Simulation summary

hexagonal SrIn5 (P6/mmm) | WC | computed band-gap energy: 0.0 eV
rhombohedral KNbO3 (R3m), +1% biaxial strain in the (0001) plane | r²SCANh | computed band-gap energy: 3.6 eV
hexagonal TiPdSn (P63/mmc) | optB88-vdW | computed band-gap energy: 0.0 eV
tetragonal Li2BaHfO4 (I-42m), on the lattice of Li2BaTiO4 | DFT (PBEsol) | computed band-gap energy: 4.0 eV
hexagonal CaY3 (P-6m2) | HSE12s | computed band-gap energy: 0.0 eV
rhombohedral YOBr (R-3m) | DSH | computed band-gap energy: 6.2 eV
orthorhombic AlBN2 (Pmc21), -1.2% biaxial strain in the (100) plane | DFT (PBEsol) | computed band-gap energy: 4.2 eV
trigonal LiInRuH6 (P312) | HSE06 hybrid DFT | computed band-gap energy: 2.9 eV
tetragonal ordered Rb2S0.5Se0.5 (P4/mmm), -1% biaxial strain in the (001) plane | HSE06 hybrid DFT | computed band-gap energy: 2.8 eV
tetragonal OsO4 (I-42m) | SCAN+rVV10 | computed band-gap energy: 3.3 eV
monoclinic Ti2MoZr6N3 (C2/m), -1% uniaxial strain along [010] | HSE06 hybrid DFT | computed band-gap energy: 0.0 eV
tetragonal Si7C (P-4m2) | HSE06 hybrid DFT (remark: doubtful) | computed band-gap energy: 0.3 eV